DFT results

Rh$_5$Ge$_3$ (No. 55) by r²SCAN -> bulk elastic modulus 183 GPa
CaNF (No. 12) by r²SCAN -> computed lowest direct bandgap 1.12 eV
CaRu2O5 (Cmcm) by r²SCAN -> volume per atom 12 Å^3/atom
NaBaTaTcO$_6$ (No. 216) by HSE -> computed band gap E$_g$ 1.6 eV
CoGa$_3$ (No. 136), (111)-oriented surface, non-spin-polarized by r²SCAN -> E$_{surf}$ 1.1 J/m^2
Tc2SBr2Cl4 (C2/m), (100) surface by r²SCAN+rVV10 -> E$_{surf}$ 0.1 J/m^2
YIn$_3$N$_4$ (No. 31) by r²SCAN -> volume per atom 15 Å^3/atom
Nb$_5$N$_2$ (No. 20) by r²SCAN -> total magnetic moment per atom 0.0 μ_B/atom
KNiC13NF4 (P1) by HSE -> computed lowest direct bandgap 0.31 eV
Ca$_3$Lu$_2$CrFe$_4$C$_{10}$ (No. 38) by GGA-PBEsol -> maximum on-site magnetic moment 0.96 μ_B, saturation magnetic polarisation J$_s$ 0.00 T, magnitude of the spin polarization at the Fermi level 0.00 %, FM stabilisation energy against the most favourable competing order -13 meV per magnetic atom
Al$_2$Sb (No. 139), non-spin-polarized by r²SCAN -> crystallographic density D$_x$ 4.23 g/cm³, cohesive energy of the solid 3.01 eV atom⁻¹, DOS at E$_F$ 0.379 per eV per atom
Cr$_4$B (No. 186) by r²SCAN -> maximum on-site magnetic moment 2.40 μ_B, saturation magnetic polarisation J$_s$ 0.00 T
Sn$_2$Sb$_2$Te$_5$ (No. 12) by r²SCAN+rVV10 -> modulus of rigidity 21 GPa, E-modulus 54 GPa
In2GeTe4 (P63/mmc) by r²SCAN+rVV10 -> total magnetic moment per atom 0.0 μ_B/atom
Co$_3$AuO$_6$ (No. 14) by r²SCAN+U -> E$_f$ -0.8 eV atom⁻¹
Al4Ge3 (C2221) by r²SCAN -> E$_f$ 0.0 eV atom⁻¹
Ca$_2$MnAl$_3$ (No. 166), (01$\bar{1}$5)-oriented surface by r²SCAN -> E$_{surf}$ 1.1 J/m^2
LiCa2CuSeS2 (R-3m) by HSE -> computed band gap E$_g$ 2.4 eV
Co$_4$B$_6$O$_{13}$ (No. 217) by r²SCAN+U -> maximum on-site magnetic moment 2.52 μ_B, saturation magnetic polarisation J$_s$ 0.00 T, FM stabilisation energy against the most favourable competing order -13 meV per magnetic atom
TiCo$_2$Be (No. 166) by r²SCAN -> modulus of rigidity 62 GPa, E-modulus 165 GPa
Sc$_2$ReOs$_4$IrB$_2$ (No. 127) by r²SCAN -> total magnetic moment per atom 0.0 μ_B/atom
Ta$_2$NbO$_8$ (No. 2) by r²SCAN -> volume per atom 13 Å^3/atom
TiMo$_2$S$_4$ (No. 12) by r²SCAN -> volume per atom 17 Å^3/atom
CaMn2GeN4 (P21/c) by r²SCAN -> maximum on-site magnetic moment 3.55 μ_B, saturation magnetic polarisation J$_s$ 0.00 T, magnitude of the spin polarization at the Fermi level 0.00 %, FM stabilisation energy against the most favourable competing order -185 meV per magnetic atom